First-principles data

copper diselenide(0001) surface (space group P6<sub>3</sub>/mmc, No. 194), 9.7 Å film
functional: PBEsol
work function: 5.9 eV

Mo<sub>4</sub>GaGeC<sub>2</sub> (space group P-6m2, No. 187), silicon-on-germanium substitution, 1 in 4
functional: HSE06
substitution energy: -0.2 eV

Ta4Ga2C (space group Pbam), (100) surface, 7.2 Å film
functional: GAM
work function: 4.2 eV

alpha-AlF3 (space group R-3c)
functional: HSE06
calculated largest energy gap near the Fermi level: 10.25 eV
calculated HOMO-LUMO gap: 10.25 eV
experimental value: band gap = 11.0 eV (approximate value)

Ag7Al (space group Fm-3m), neutral Al vacancy, 32-atom cell, Al-rich
functional: HSE06
remark: doubtful: it includes the strain energy of another functional's geometry
defect formation enthalpy ΔH<sub>f</sub>: 1.3 eV

CaAg<sub>5</sub>F<sub>8</sub> (space group I-4, No. 82), gold-on-silver substitution (4-fold site), 1 in 10
functional: r2SCAN
remark: doubtful: it includes the strain energy of another functional's geometry
substitution energy: 1.1 eV

CaIn<sub>2</sub>SnBi<sub>2</sub>(0 1 0) surface (space group Pmc2<sub>1</sub>, No. 26), 10.7 Å film
functional: HSE06
calculated band-gap energy: 0.0 eV

Mg5P8 (space group C2/m)
functional: rSCAN
calculated largest energy gap near the Fermi level: 0.807 eV
calculated HOMO-LUMO gap: 0.807 eV